Formula & Symmetry & System & Method & Remark & Result \\
\hline
ordered Mg0.5Zn0.5Se & P3m1, No. 156 & antimony-for-selenium substitution (Sb_Se) (next to 4 Mg), substituted fraction x = 1/16 & DFT (PBE) & doubtful: the moment doesn't fit the electron count, so bands are partly filled on this k-mesh & net spin magnetization integrated over the cell 0.780 μB; maximum local spin moment 0.213 μB \\
alpha-Si3N4 & - & neutral vacancy on the silicon sublattice (V_Si) (site 2 of 2), 28-atom supercell & DFT (PBE) & doubtful: the moment doesn't fit the electron count, so bands are partly filled on this k-mesh & net spin magnetization integrated over the cell 1.5 μB; maximum local spin moment 0.234 μB \\
Ge3Si4 & R3m, No. 160 & phosphorus-for-silicon substitution (P_Si) (site 3 of 8), x_P = 4.17% & RPBE & doubtful & net spin magnetization integrated over the cell 0.250 μB; maximum local spin moment 0.015 μB \\
ordered PbHf0.5Ti0.5O3 & P4mm, No. 99 & neutral vacancy on the titanium sublattice (V_Ti), 40-atom supercell & DFT (PBEsol) & - & net spin magnetization integrated over the cell 2 μB \\
Ba2CaWS6 & I4/m, No. 87 & lanthanum-for-barium substitution (La_Ba), substituted fraction x = 1/6 & DFT (r2SCAN) & doubtful: the moment doesn't fit the electron count, so bands are partly filled on this k-mesh & net spin magnetization integrated over the cell 0.520 μB; maximum local spin moment 0.170 μB \\
RuAl2 & I4/mmm, No. 139 & neutral aluminum antisite on the ruthenium site (Al_Ru), 27-atom supercell & DFT (PBEsol) & doubtful & net spin magnetization integrated over the cell 0.003 μB; maximum local spin moment 0.001 μB \\
ordered W0.25Mo0.75SeTe & P3m1, No. 156 & iodine-for-tellurium substitution (I_Te) (site 1 of 4), substituted fraction x = 1/12 & optB88-vdW & doubtful & net spin magnetization integrated over the cell 0.000 μB; maximum local spin moment 0.000 μB \\
Mg3Zn2O5 & R-3m & neutral Zn vacancy, 40-atom cell & DFT (PBE) & - & net spin magnetization integrated over the cell 1.987 μB; maximum local spin moment 0.236 μB \\
YSi2NbO8 & I-4m2, No. 119 & gallium-for-silicon substitution (Ga_Si) (site 1 of 2), x_Ga = 25% & DFT (PBEsol) & - & net spin magnetization integrated over the cell 0.995 μB; maximum local spin moment 0.084 μB \\
ZnS & P3m1 & neutral Zn vacancy (site 8 of 8), 48-atom cell & DFT (PBE) & doubtful: the moment doesn't fit the electron count, so bands are partly filled on this k-mesh & net spin magnetization integrated over the cell 0.876 μB; maximum local spin moment 0.095 μB \\
Si2SnGeO8 & Cmm2 & neutral Si vacancy (site 1 of 2), 24-atom cell & LAK & - & net spin magnetization integrated over the cell 4 μB; maximum local spin moment 0.600 μB \\
ordered In0.5Ga0.5AlSe3 & P1, No. 1 & titanium-for-aluminum substitution (Ti_Al) (site 1 of 2), x_Ti = 25% & DFT (PBEsol) & - & net spin magnetization integrated over the cell 1 μB; maximum local spin moment 0.626 μB \\
HfSe2 & - & neutral vacancy on the selenium sublattice (V_Se) in a sheet, 36-atom simulation cell, biaxially strained in-plane by +1% & hybrid DFT (HSE06) & doubtful & net spin magnetization integrated over the cell 0.000 μB \\
AlBN2 & Pmc21, No. 26 & silicon-for-boron substitution (Si_B), substituted fraction x = 1/16 & BLYP & - & net spin magnetization integrated over the cell 1 μB; maximum local spin moment 0.258 μB \\
YSeH & P-6m2, No. 187 & neutral vacancy on the yttrium sublattice (V_Y), 24-atom supercell & DFT (PBEsol) & doubtful & net spin magnetization integrated over the cell 0.238 μB; maximum local spin moment 0.021 μB \\
α-cristobalite SiO2 & P41212, No. 92 & neutral vacancy on the silicon sublattice (V_Si), 24-atom supercell & DFT (PBEsol) & - & net spin magnetization integrated over the cell 4 μB \\
GeSi2N4 & Pm & neutral N vacancy (site 5 of 8), 28-atom cell & DFT (PBEsol) & doubtful & net spin magnetization integrated over the cell 0.397 μB; maximum local spin moment 0.086 μB \\
ordered CuIn0.5Al0.5O2 & P-3m1, No. 164 & lead-for-aluminum substitution (Pb_Al), substituted fraction x = 1/4 & DFT (PBEsol) & doubtful & net spin magnetization integrated over the cell 0.109 μB; maximum local spin moment 0.022 μB \\
BaSi6N8 & Imm2, No. 44 & carbon-for-nitrogen substitution (C_N) (site 1 of 3), x_C = 6.25% & DFT (r2SCAN) & - & net spin magnetization integrated over the cell 1 μB; maximum local spin moment 0.334 μB \\
MnZn4Se5 & R3m, No. 160 & bromine-for-selenium substitution (Br_Se) (site 1 of 5), x_Br = 20% & DFT (r2SCAN) & - & net spin magnetization integrated over the cell 4.049 μB; maximum local spin moment 4.090 μB \\
ScInAlN3 & P3m1, No. 156 & neutral vacancy on the scandium sublattice (V_Sc), 24-atom supercell & DFT (PBE) & doubtful: the moment doesn't fit the electron count, so bands are partly filled on this k-mesh & net spin magnetization integrated over the cell 2.261 μB; maximum local spin moment 0.446 μB \\
In3Al2NAs4 & Cm & Pb substituting for Al (site 2 of 2), 1 in 6 & DFT (PBEsol) & doubtful & net spin magnetization integrated over the cell 0.328 μB; maximum local spin moment 0.033 μB \\
ordered In0.75Ga0.25P0.5As0.5 & Pm, No. 6 & neutral phosphorus self-interstitial (P_i), 32-atom supercell & DFT (PBE) & doubtful: the moment doesn't fit the electron count, so bands are partly filled on this k-mesh & net spin magnetization integrated over the cell 0.833 μB; maximum local spin moment 0.314 μB \\
ordered CuGa0.5Al0.5O2 & C2/m, No. 12 & cadmium-for-aluminum substitution (Cd_Al), +2.4% biaxial strain in the (10-10) plane, 1/4 doping & PW91 & doubtful: a missing or small moment may come from starting with too little spin, or none & net spin magnetization integrated over the cell 0.000 μB; maximum local spin moment 0.000 μB \\